Calculated properties

r²SCAN run on Zn3Al (space group Pmmm) finished: energy width ΔE of the hyperbolic window = 0.00 eV, ⟨ε2^inter⟩ (800–2500 nm) = 32